{"compound": "WS2", "space_group": "P63/mmc", "system": "+4.5% uniaxial strain along [1-100], other dimensions held", "method": "PET-OMat-S+D3(BJ) (machine-learned potential)", "wavenumber of the lowest-lying optical phonon at the Brillouin zone centre (negative if imaginary) [cm^-1]": 18.63}
{"compound": "ZnWO4", "space_group": "P2/c", "system": "-0.75% uniaxial strain along [100]", "method": "PBEsol", "wavenumber of the lowest-lying optical phonon at the Brillouin zone centre (negative if imaginary) [cm^-1]": 91.47, "average high-frequency dielectric constant": 5.475, "orientationally averaged refractive index in the long-wavelength limit": 2.340, "experimental value": "unstrained ZnWO4 (P2/c): refractive index = 2.2"}